At the r2SCAN level, the (1 0 0) surface of CdKSb in No. 129 (9.6 Å thin film) shows an IP of 3.29 eV.